Computed values

| Formula | Space group | Theory | Mean distance from Ba to its 3 nearest neighbours [Å] | Mean distance from Sr to its 3 nearest neighbours [Å] |
|---|---|---|---|---|
| monoclinic Ba$_{3}$SrN$_{2}$FBr | Pm | HSE06 | 2.736 | 2.684 |